Computed values

perovskite-type BaTiO₃/BaZrO₃ superlattice with (111) interfaces, 3 and 1 cation planes in turn, stress-free, space group Cm by r²SCAN+rVV10 (remark: not checked against measurements; functionals give different space groups) → effective co-ordination number of titanium 5.5, maximum deviation of titanium from its ideal crystallographic position 0.14 Å, average distance from Zr to its bonded neighbors 2.092 Å, shortest Zr–X bond (X = any bonded atom) 2.051 Å, effective co-ordination number of zirconium 5.9, maximum deviation of zirconium from its ideal crystallographic position 0.09 Å